Simulation summary

r2SCAN run on ZrGe2O6 (P-31m, trigonal) finished: magnetic moment per atom = 0.00 Bohr magnetons per atom
r2SCAN run on MgIn3N4 (P-43m, cubic) finished: magnetic moment per atom = 0.00 Bohr magnetons per atom
rev-vdW-DF2 run on PdBi2 (I4/mmm, tetragonal) finished: magnetic moment per atom = 0.00 Bohr magnetons per atom
r2SCAN+U run on FeRhO3 (R3c) finished: magnetic moment per atom = 0.00 Bohr magnetons per atom
PBEsol run on LiRu7Rh4 (P3m1, trigonal) finished: magnetic moment per atom = 0.00 Bohr magnetons per atom
r2SCAN+rVV10 run on RbB4N4 (P-6m2, hexagonal) finished: magnetic moment per atom = 0.00 Bohr magnetons per atom
r2SCAN run on ullmannite-type IrSbSe finished: magnetic moment per atom = 0.00 Bohr magnetons per atom
r2SCAN run on CaYIr3Pt (R3m) finished: magnetic moment per atom = 0.00 Bohr magnetons per atom
r2SCAN+rVV10 run on TaOCl3 (P63/m, hexagonal) finished: magnetic moment per atom = 0.00 Bohr magnetons per atom
r2SCAN run on Sc11ZrO16 (I4/mmm, tetragonal) finished: magnetic moment per atom = 0.00 Bohr magnetons per atom
r2SCAN run on Sr3Ni6Sb4As2 (Immm) finished: magnetic moment per atom = 0.00 Bohr magnetons per atom
PBEsol run on DyScHfRu3 (P4mm, tetragonal) (remark: 4f moments left out) finished: magnetic moment per atom = 0.00 Bohr magnetons per atom
r2SCAN+rVV10 run on TaNb2Te (P4/nmm, tetragonal) finished: magnetic moment per atom = 0.00 Bohr magnetons per atom
r2SCAN run on Tb5YN4 (P-3m1, trigonal) (remark: 4f moments left out; the magnetic order is undecided) finished: magnetic moment per atom = 0.12 Bohr magnetons per atom
r2SCAN+D4 run on Zr2AsTe2 (R-3m) finished: magnetic moment per atom = 0.00 Bohr magnetons per atom
r2SCAN run on AlSiCN (Pmn21, orthorhombic) finished: magnetic moment per atom = 0.00 Bohr magnetons per atom
r2SCAN+D4 run on GaCl (Fm-3m) finished: magnetic moment per atom = 0.00 Bohr magnetons per atom
r2SCAN+rVV10 run on CH (P-3m1, trigonal) finished: magnetic moment per atom = 0.00 Bohr magnetons per atom
HSE06 run on IrBeB (Pnma) finished: magnetic moment per atom = 0.00 Bohr magnetons per atom
r2SCAN run on Sr3Ti3O8 (Pmma, orthorhombic) (remark: the magnetic order is undecided) finished: magnetic moment per atom = 0.03 Bohr magnetons per atom
HSE06+D3 run on BaGeP2 (I-42d, tetragonal) finished: magnetic moment per atom = 0.00 Bohr magnetons per atom
r2SCAN+rVV10 run on ZrPd2Be3 (P6/mmm, hexagonal) finished: magnetic moment per atom = 0.00 Bohr magnetons per atom
r2SCAN run on Cu2Al4Bi (I4/mmm) finished: magnetic moment per atom = 0.00 Bohr magnetons per atom
r2SCAN+U run on Mn7RuO16 (Cmmm, orthorhombic) (remark: the magnetic order is undecided) finished: magnetic moment per atom = 0.04 Bohr magnetons per atom